Calculated properties

Within PBEsol on r2SCAN geometries, Sc diffusion by exchange with a vacancy in ruthenium silicide RuSi in Pm-3m, no. 221 (occupying the Ru lattice site, associated with a missing Ru atom) (remark: the same calculation in r2SCAN missed its lab check; may not be converged with the cell's size; an upper bound) is found to have an extrinsic diffusion activation energy (fixed vacancy concentration) of 3.36 eV.
Within DFT (r2SCAN), Au diffusion by exchange with a vacancy in nickel silicide Ni₃Si in Pm-3m, no. 221 (occupying the Ni lattice site, associated with a missing Ni atom) (remark: this method missed its lab check; an upper bound) is found to have an extrinsic diffusion activation energy (fixed vacancy concentration) of 0.93 eV.
Within DFT (r2SCAN), Fe diffusion by exchange with a vacancy in titanium silicide Ti₅Si₃ in P6₃/mcm, no. 193 (occupying the Ti lattice site, associated with a missing Ti atom) (remark: this method missed its lab check; a lower path may be missing) is found to have an extrinsic diffusion activation energy (fixed vacancy concentration) of 2.68 eV.
Ag diffusion by exchange with a vacancy in iridium oxide IrO₂ in P4₂/mnm, no. 136 (occupying the Ir lattice site, associated with a missing Ir atom) was studied in DFT (r2SCAN) (remark: this method missed its lab check; a structure wasn't relaxed in its final electronic state), where its extrinsic diffusion activation energy (fixed vacancy concentration) equals 4.57 eV.
Vanadium diffusion by exchange with a vacancy in molybdenum phosphide MoP in P-6m2, no. 187 (occupying the Mo lattice site, associated with a missing Mo atom) was studied in RPBE on r2SCAN geometries (remark: the same calculation in r2SCAN missed its lab check), where its extrinsic diffusion activation energy (fixed vacancy concentration) equals 3.81 eV.
Be migration by the vacancy mechanism in NbSi2 in P6222 (on Si's site, paired with a vacancy of Si) was studied in optB86b-vdW on r2SCAN geometries (remark: the same calculation in r2SCAN missed its lab check), where its extrinsic diffusion activation energy (fixed vacancy concentration) equals 0.88 eV.
Within DFT (r2SCAN), Ge diffusion by exchange with a vacancy in tantalum carbide Ta₂C in P-3m1, no. 164 (occupying the Ta lattice site, associated with a missing Ta atom) (remark: this method missed its lab check) is found to have an extrinsic diffusion activation energy (fixed vacancy concentration) of 2.85 eV.
Within RPBE on r2SCAN geometries, Sn diffusion by exchange with a vacancy in vanadium nitride VN in P-6m2, no. 187 (occupying the V lattice site, associated with a missing V atom) (remark: the same calculation in r2SCAN missed its lab check; a structure wasn't relaxed in its final electronic state) is found to have an extrinsic diffusion activation energy (fixed vacancy concentration) of 1.92 eV.
Within PBEsol on r2SCAN geometries, Os diffusion by exchange with a vacancy in niobium nitride NbN in P-6m2, no. 187 (occupying the Nb lattice site, associated with a missing Nb atom) (remark: the same calculation in r2SCAN missed its lab check) is found to have an extrinsic diffusion activation energy (fixed vacancy concentration) of 2.33 eV.
Au diffusion by exchange with a vacancy in tungsten carbide W₂C in P-31m, no. 162 (occupying the W lattice site, associated with a missing W atom) was studied in DFT (r2SCAN) (remark: this method missed its lab check), where its extrinsic diffusion activation energy (fixed vacancy concentration) equals 2.68 eV.
Os diffusion by exchange with a vacancy in rhodium silicide RhSi in Pnma, no. 62 (Rh-site species + V_Rh pair, cell setting with b < a < c) was studied in RPBE on r2SCAN geometries (remark: the same calculation in r2SCAN missed its lab check), where its extrinsic diffusion activation energy (fixed vacancy concentration) equals 2.81 eV.
Within optB86b-vdW on r2SCAN geometries, K diffusion by exchange with a vacancy in titanium silicide TiSi₂ in Fddd, no. 70 (substitutional on the Si site, paired with V_Si, lattice parameters a < b < c) (remark: the same calculation in r2SCAN missed its lab check) is found to have an extrinsic diffusion activation energy (fixed vacancy concentration) of 0.25 eV.
Within PBEsol on r2SCAN geometries, Sb migration by the vacancy mechanism in NiSi2 in Fm-3m (on Si's site, paired with a vacancy of Si) (remark: the same calculation in r2SCAN missed its lab check; an upper bound) is found to have an extrinsic diffusion activation energy (fixed vacancy concentration) of 0.70 eV.
Ir migration by the vacancy mechanism in AuAl2 in Fm-3m (on Al's site, paired with a vacancy of Al) was studied in DFT (r2SCAN) (remark: this method missed its lab check), where its extrinsic diffusion activation energy (fixed vacancy concentration) equals 0.70 eV.
Within RPBE on r2SCAN geometries, Cd migration by the vacancy mechanism in Mo2C in Pbcn (on Mo's site, paired with a vacancy of Mo, axes a < c < b) (remark: the same calculation in r2SCAN missed its lab check) is found to have an extrinsic diffusion activation energy (fixed vacancy concentration) of 2.50 eV.
Co diffusion by exchange with a vacancy in zirconium carbide ZrC in Fm-3m, no. 225 (occupying the C lattice site, associated with a missing C atom) was studied in DFT (r2SCAN) (remark: this method missed its lab check), where its extrinsic diffusion activation energy (fixed vacancy concentration) equals 2.16 eV.